Computed values

formula  space group  system  theory  remark  result
Ta2NbVN4  P-6m2  (11-20) surface, 7.2 Å film  r2SCAN+rVV10  doubtful  maximum atom-resolved spin moment 1.206 μ_B
triclinic Cd5HgS4Te2  No. 1  neutral Hg-on-Te antisite defect (next to 3 Cd and 1 Hg), 24-atom supercell, referenced to the pure elements  r2SCAN meta-GGA  -  formation energy 1.86 eV
C11b Ti2Pd  -  W incorporated on the Pd sublattice, 20% W doping  DFT-LDA  -  electronic density of states near the Fermi level (within about 0.4 eV) 0.989 states/eV per atom
triclinic PtAgCu8Al2  No. 1  In incorporated on the Ag sublattice, 1 out of 4  DFT (PBEsol)  -  electronic density of states near the Fermi level (within about 0.4 eV) 0.297 states/eV per atom